Computed values

We ran MS2 on Ag2ZnSiTe4 in No. 121 and found that its computed band gap is 0.4 eV.
When intermetallic La3YAu4Pb4 in No. 12 (at the lattice parameters of La3YAu4Ge4) is calculated with DFT-HSE06, the computed band gap is 0.0 eV.
We ran DFT-r2SCAN on CdBe4S3Te2 in No. 44 (shear strain of +1.12% between the [001] and [100] directions) and found that its computed band gap is 1.3 eV.
When Cd3Pb2Se4Te in No. 160 is calculated with HISS+SOC, the computed band gap is 0.6 eV.
We ran DFT-r2SCAN on Ni2Ru7 in Immm and found that its computed band gap is 0.0 eV.
When LaMgAl4 in F-43m is calculated with DFT (LDA), the computed band gap is 0.0 eV.
We ran DFT-HSE06 on a 2D form of ordered SnSe0.75Te0.25 (+2.25% in-plane biaxial strain) and found that its computed band gap is 1.6 eV.
We ran HSE06+D3(BJ) on C14H14B2N2O12Pt in P-1 (at 4.5 GPa) and found that its computed band gap is 2.6 eV.